DFT results

alpha-Al2O3 (space group R-3c), N on O's site next to a vacancy of Al, charge -3, spin 1/2, about C1 symmetry, nucleus: Al with 1 N at 1.82 Å and 5 O at 1.89 to 2.01 Å, 1.82 Å from the atom with the most spin by DD-PBE0 on HSE06 geometries → ²⁷Al nuclear quadrupole coupling constant (NQCC) -10.7 MHz, ∫(ρ↑ − ρ↓) dV over the atom's Voronoi cell 0.004 electrons